DFT results

Compound, Space group, Functional, Magnetic moment per atom [μ_B/atom]
orthorhombic RbGaO₂, "Cmce, orthorhombic", r2SCAN, 0.00